Calculated properties

When an O atom (neighbours Zn at 2.03 Å (which has 5 O), In at 2.04 Å (4 O), In at 2.13 Å (5 O); 2.52 Å from the defect) at an O vacancy (charge +2; the missing O was bonded to 3 In; nearest metals In at 2.2 Å, In at 2.3 Å, In at 2.6 Å, Ga at 3.3 Å and Zn at 3.7 Å) in amorphous InGaZnO4 of low density (4.75 g/cm³) is calculated with r²SCAN (remark: not checked against measurements; a learned potential made the glass; includes a lasting rearrangement of the glass; without the cell's charged background, about 0.2 eV higher per unit of positive charge; with the core hole its sign may differ), the O 1s XPS binding energy shift (initial-state approximation) referenced to the mean of all O sites in the defect-free film is 0.57 eV and the O 1s BE shift (initial state only, same atom, defective minus pristine) is 0.90 eV.